| Formula | Symmetry | Functional | Energy of formation [eV/atom] |
|---|---|---|---|
| Ca2Ag2Zn3 | C2/m | r²SCAN | -0.26 |
| NiN2S2 | C2/m | r2SCAN+rVV10 | -0.20 |